DFT results

| Crystal | Symmetry | Case | Method | Remark | Result |
|---|---|---|---|---|---|
| gas-phase dissociative ionization e⁻ + GeH2(NMe2) → GeH(NMe2) + H⁺ + 2 e⁻ | - | - | PBE0-D3(BJ)//ωB97X-D3(BJ) | not checked against measurements | thermochemical threshold at 0 K 15.35 eV |
| the gas-phase dissociation WO2Me⁻ → W(O)Me⁻ + O | - | - | ωB97M-V//ωB97X-D3(BJ) | not checked against measurements | ΔE_diss(0 K) 7.91 eV |
| Si32C16O48H32 model of organosilicate glass (SiCOH) in which one bridge in four is CH2 | - | reaction Si-O + HF → Si-F + H-O of one molecule with one Si-O bond, scission of one 1.62 Å bond chosen for its low-lying transition state, with 3 O and 1 C around the attacked silicon and 2 Si subtending 127° at the leaving oxygen | r2SCAN+rVV10 | not checked against measurements; the glass is a bond-switching model | energy of the pre-reaction complex relative to the gas-phase molecule and the bare glass -0.59 eV |
| Al5Mo | R-3c | jump of one host Al atom into a neighboring Al vacancy, 2.76 Å jump with fractional vector 0.32, 0.33, -0.09, from the 12c Al site to the 18e Al site | GGA-PBEsol | not checked against measurements | energy barrier Eb 0.87 eV; migration energy of the reverse jump, Em,rev 0.66 eV |
| mixed SH- and H-terminated Ge(100)-(2×1), one of each on every dimer, SH all on one side of the dimer row | - | reaction S-H* + MoO2Cl2 → S-MoO2Cl* + HCl (first ligand exchange), A = 1.28 nm² per surface cell | transition-state theory on HSE06-D3(BJ)//r2SCAN+rVV10 | r2SCAN+rVV10 missed its lab check on barriers | log10 of the rate constant in s⁻¹ from the adsorbed state at 300 °C 6.7; log10 of the rate constant in s⁻¹ from the adsorbed state at 400 °C 7.5 |
| gas-phase reaction ScBr3 + H2O → ScBr2(OH) + HBr | - | - | transition-state theory on r2SCAN-D4//PBE0-D3(BJ) | not checked against measurements; the saddle lies below the separated products; the reactants first form a complex; the barrier from the reactants' complex may be much higher | log10 of the pseudo-first-order rate coefficient (s⁻¹) at 200 °C under 100 Pa of the co-reactant 4.5; log10 of the pseudo-first-order rate coefficient (s⁻¹) at 300 °C under 100 Pa of the co-reactant 5.1; log10 of the pseudo-first-order rate coefficient (s⁻¹) at 400 °C under 100 Pa of the co-reactant 5.5 |
| diamond cubic Si | Fd-3m | As on Si's site, charge +1, no free-carrier scattering | r2SCAN + T-matrix and Boltzmann transport | this method missed its lab check on dopants that give free carriers | lattice thermal conductivity κL (300 K, 1e17 defects/cm³) 165 W/mK; lattice thermal conductivity (LTC) with 1 × 10^18 defects/cm^3 at T = 300 K 163 W/mK; phononic thermal conductivity at 300 K with 1 × 10¹⁹ defects per cubic centimetre 150 W/mK; lattice contribution to the thermal conductivity at 300 K with 1 × 10²⁰ defects per cm³ 101 W/mK; κ_lat(300 K) at a defect concentration of 1×10²¹ cm⁻³ 42.2 W/mK |
| amorphous In-Ga-Zn oxide (In:Ga:Zn = 4:2:3) | - | Ga atom (bonded to 4 O; 2.90 Å from the defect) at an O vacancy (charge +2; the missing O was bonded to 1 In, 1 Ga and 2 Zn; nearest metals Zn at 2.3 Å, Zn at 2.3 Å, Ga at 2.9 Å, Ga at 3.2 Å and In at 3.7 Å) | LAK on r2SCAN geometries | such values missed their lab check; a learned potential made the glass; includes a lasting rearrangement of the glass | ⁷¹Ga quadrupolar coupling constant C_Q 11.9 MHz |
| bare W(110) | - | reaction Mo(NtBu)2(NMe2)2 → Mo(NtBu)2(NMe2)* + NMe2* (Mo(NtBu)2(NMe2)2 = bis(tert-butylimido)bis(dimethylamido)molybdenum) at a full inhibitor layer of trimethoxy(propyl)silane (bound by Si(nPr)(OMe)3 → SiC5H13O2* + CH2O* + ½ H2; 2.0 per nm²), 1.48 nm² cell, gas at 10 Pa | transition-state theory on rev-vdW-DF2//r2SCAN+rVV10 | not checked against measurements; the inhibitors move aside, over an unknown barrier; with estimated vibrations | Arrhenius activation energy at 250 °C, relative to the adsorbed state 3.40 eV; log k (base 10, k in s⁻¹) for the surface reaction from the adsorbed state at 250 °C -23.5; log10 of the reactive sticking probability at 250 °C -37.0 |
| COOH adsorbed on Si-terminated Mo3Si(110) | - | - | rev-vdW-DF2 | this method missed its lab check | formation energy referenced to gas-phase H2O, CH4 and H2 1.38 eV |
| the aqueous equilibrium [Cu(H2O)6]²⁺ + HS⁻ ⇌ [Cu(HS)(H2O)4]⁺ + 2 H2O | - | ligand, in any protonation state: sulfide | PBE0-D3(BJ)/SMD//B3LYP-D4 with 12 explicit outer waters | the same calculation in ωB97M-V/SMD missed its lab check; the method's mean absolute error on like measurements is 2.2 log units | log10 K_assoc at T = 25 °C 9.2 |
| SiHMe3 adsorbed on amorphous HfO2 with 6.7 OH per nm² | - | molecular adsorption, coverage 0.84 nm⁻² | HSE06-D3//r2SCAN+rVV10 | not checked against measurements; one small patch, and a learned potential made the glass | adsorption energy E_ads (negative = exothermic) -0.91 eV |
| a-InGaZnO4 at a low density of 5.24 g/cm³ | - | Zn atom (neighbours O at 1.96, 1.98 and 2.03 Å; nearest metal Ga at 2.77 Å; 1.81 Å from the defect) at an O vacancy (charge +1; the missing O was bonded to 1 Ga and 2 Zn; nearest metals Ga at 1.5 Å, Zn at 1.8 Å, Zn at 2.1 Å, Zn at 3.4 Å and Ga at 3.6 Å) | LAK on r2SCAN geometries | a learned potential made the glass; this form is never the stable one in HSE06 | s-projected atomic spin population (PAW sphere) 0.074 electrons; p contribution to the atom's net spin in its projector augmented-wave (PAW) sphere 0.056 electrons; d component of the site-projected spin magnetisation (PAW sphere) 0.001 electrons |
| initially bare Al(111), after adsorbing 4.8 N per nm² | - | removal of one surface atom as Al(g), 0.83 nm² cell | r2SCAN+rVV10 | not checked against measurements; a rebuilt layer, which a real surface needn't reach; an upper bound | removal energy at the easiest site found, with any ligands taken from the surface 4.50 eV |
| two-atom system of uncharged Sc and Pd in free space | - | lowest electronic state found, relative to the separated-atom limit | scalar-relativistic r2SCAN | not checked against measurements | potential energy of interaction with the atoms 0.25 Å apart 9973.5 eV; potential energy of interaction with the atoms 0.3 Å apart 6626.8 eV; potential energy of interaction with the atoms 0.35 Å apart 4446.2 eV; potential energy of interaction with the atoms 0.4 Å apart 3106.5 eV; potential energy of interaction with the atoms 0.45 Å apart 2240.0 eV; potential energy of interaction with the atoms 0.5 Å apart 1654.4 eV |
| amorphous multicomponent oxide with In, Ga and Zn cations in a mole ratio of 3:2:1 | - | O atom (neighbours Ga at 1.84 Å (which has 3 O), Ga at 1.92 Å (4 O), In at 2.12 Å (6 O); 2.73 Å from the defect) at an O vacancy (charge +1; the missing O was bonded to 3 In and 1 Ga; nearest metals Ga at 1.8 Å, In at 2.3 Å, In at 2.6 Å, In at 2.7 Å and In at 3.7 Å) | LAK on r2SCAN geometries | not checked against measurements; a learned potential made the glass; this form is never the stable one in HSE06 | isotropic component of the ¹⁷O hyperfine tensor -74.8 MHz; ¹⁷O hyperfine principal value (smallest in magnitude) -65.2 MHz; principal ¹⁷O hyperfine coupling constant of intermediate magnitude -65.5 MHz; largest-magnitude principal value of the ¹⁷O hyperfine tensor -93.8 MHz |
| BN | F-43m | P on B's site, charge +1, 1 unpaired electron, no free-carrier scattering, 1e20 defects/cm³ | PBEsol (partly with r2SCAN force constants) + T-matrix and Boltzmann transport | the same calculation in r2SCAN missed its lab check on dopants that give free carriers; the defect's scattering is probably a little low; leaves out scattering by the defect's spin or reorientation | 200 K lattice thermal conductivity 917 W/mK; 400 K lattice thermal conductivity 362 W/mK; 600 K lattice thermal conductivity 282 W/mK |
| free-standing monolayer h-BN with a Stone-Wales defect and one adsorbed Ti atom | - | as adsorbed, bottom-side approach | r2SCAN+rVV10 | this method missed its lab check; the atom heals the defect | z coordinate relative to the sheet's mid-plane -1.70 Å |
| In-doped polar orthorhombic ZrO2 (Pca2₁) with In on 6.25% of cation sites and charge-compensating vacancies on 1.56% of O sites | - | (001) layer strained biaxially by -2%, random alloy modelled by a single Zr30In2O63 SQS, no domain walls, long axis as 1 and polarization direction as 3, fluorite taken as the nonpolar reference | r2SCAN+rVV10 | not checked against measurements | elastic constant C11 425 GPa; elastic constant C22 387 GPa; elastic constant C33 408 GPa; elastic constant C23 150 GPa; elastic constant C13 138 GPa; elastic constant C12 195 GPa |
| indium gallium oxide (amorphous, 1 In per 1 Ga) | - | O atom (of a hydroxyl; neighbours In at 2.18 Å (which has 6 O), In at 2.22 Å (6 O), In at 2.38 Å (7 O); H at 0.980 Å; 0.98 Å from the defect) at interstitial H (charge +1; as a hydroxyl; nearest metals In at 2.6 Å, In at 2.7 Å, In at 2.7 Å, In at 3.0 Å and Ga at 3.0 Å) | r2SCAN ΔSCF | a learned potential made the glass; includes a lasting rearrangement of the glass; without the cell's charged background, about 0.2 eV higher per unit of positive charge | O 1s XPS binding energy shift vs. the mean over O atoms in the defect-free film 1.69 eV |
| the gas-phase reaction Si3H8 → SiH3SiHSiH3 + H | - | - | ωB97M(2)//PBE0-D3(BJ) | not checked against measurements | ΔH_298K of reaction 363.9 kJ mol⁻¹ |
| neutral aqueous hydrolysis of SiH3-Cl at the Si–Cl bond | - | associative pathway in pure water, 3 extra explicit H2O | LC-ωPBE-D3(BJ)/SMD//B3LYP-D4 | this method missed its lab check; no saddle was found, so a constrained structure stands in for it | Gibbs energy of activation Δ‡G for TS1 measured from the isolated reactants (formation of the Si-O bond, 25 °C) 20.3 kJ mol⁻¹ |
| TiN (100), bare | - | reaction Hf(OiPr)4 → Hf(OiPr)3* + OiPr* (Hf(OiPr)4 = tetraisopropoxohafnium), 1.78 nm² surface unit cell, gas-phase pressure of 10 Pa | transition-state theory on r2SCAN+rVV10 | this method missed its lab check on sticking probabilities; the product can fall back, so it assumes a further step that takes 1 s; with estimated vibrations | log10 of the net turnover frequency in s⁻¹ at 150 °C, neglecting competing reactions -16.6; log10 of the net turnover frequency in s⁻¹ at 250 °C, neglecting competing reactions -13.6; log10 of the net turnover frequency in s⁻¹ at 350 °C, neglecting competing reactions -11.4; log10 of the net turnover frequency in s⁻¹ at 450 °C, neglecting competing reactions -9.9 |
| H2O adsorbed on Sc/Si-terminated ScSi(010) (axes c < a < b) | - | - | RPBE//rev-vdW-DF2 | the same calculation in rev-vdW-DF2 missed its lab check | E_ads (negative if bound) -0.51 eV |